DFT results

| Crystal | Space group | Case | Functional | Result |
|---|---|---|---|---|
| Hf3NbTi2C6 | C2/m | neutral Hf-on-Ti antisite, 24-atom cell | r²SCAN | avg. 1NN radial relaxation around the defect (+ outward, − inward) 0.041 Å; greatest distance moved by any host atom 0.044 Å |
| orthorhombic In₂AuCa | Cmcm | (110) facet, t_film = 8.4 Å | v2-sregTM | density of states within about 0.2 eV of the Fermi energy 0.450 states/eV per atom |
| β-Ti3Au | Pm-3n | Ir substituting for Au, 1 in 8 | OFR2 | density of states within about 0.4 eV of the Fermi energy 1.115 states/eV per atom |
| tetragonal Ga₂CuRh₂MnTi₂ | P4̄m2 | - | r²SCAN+rVV10 | density of states within about 0.4 eV of the Fermi energy 0.358 states/eV per atom |